| Compound | Symmetry | System | Theory | Enthalpy of formation [eV atom⁻¹] |
|---|---|---|---|---|
| orthorhombic nickel dioxide (NiO$_{2}$) | Pnnm | - | DFT-r2SCAN | -0.79 |
| CdIBr | P-3m1 | - | r2SCAN+rVV10 | -0.86 |
| monoclinic AgAuS$_{2}$ | P2$_{1}$/c | - | DFT-r2SCAN | -0.10 |
| orthorhombic WIr$_{2}$ | Pnma | - | DFT (LDA) | -0.37 |
| orthorhombic IrTeI | Pmmn | - | r2SCAN+rVV10 | -0.22 |
| Th3RhIr2Sn3 | P-6 | - | DFT-r2SCAN | -0.97 |
| orthorhombic LaSn$_{2}$ | Imma | spin-unpolarized | r2SCAN+rVV10 | -0.65 |
| MgCdF4 | P2/c | - | DFT-r2SCAN | -3.14 |